DFT results

PET-OMat-S (machine-learned potential) run on SeTi [P-6m2] finished: formation energy = -1.12 eV atom⁻¹ [measured: SeTi (phase not stated): formation enthalpy = -222 kJ/mol (298.15 K, provisional value, uncertainty 42 kJ/mol, phase homogeneity range uncertain, calorimetry)]
r2SCAN+SOC run on CaGeZn [P63/mmc] finished: formation energy = -0.62 eV atom⁻¹